{"formula": "copper germanium sulfide (010) with a cubic carbon (110) overlayer", "xc": "r2SCAN+rVV10 with HSE06 band edges", "valence band lineup (C measured from Cu2GeS3) [eV]": -0.99, "conduction band lineup (C measured from Cu2GeS3) [eV]": 3.09}
{"formula": "P63/mmc WS2(0001) on Pc Ag2ZnSiS4(010)", "xc": "r2SCAN+rVV10 with HSE06 band edges", "valence band lineup (WS2 measured from Ag2ZnSiS4) [eV]": 1.05, "conduction band lineup (WS2 measured from Ag2ZnSiS4) [eV]": -0.43}
{"formula": "AlInAs2 (100) [zincblende (110)] with an InGaAs2 (100) [zincblende (110)] overlayer", "xc": "r2SCAN+rVV10 with dielectric-dependent hybrid r2SCAN band edges", "remark": "not checked against measurements", "valence band lineup (InGaAs2 measured from AlInAs2) [eV]": 0.34, "conduction band lineup (InGaAs2 measured from AlInAs2) [eV]": -0.67}
{"formula": "calcium carbonate (10-14) with a silicon disulfide (010) overlayer", "xc": "r2SCAN+rVV10 with HSE06 band edges", "valence band lineup (SiS2 measured from CaCO3) [eV]": 0.32, "conduction band lineup (SiS2 measured from CaCO3) [eV]": -2.94}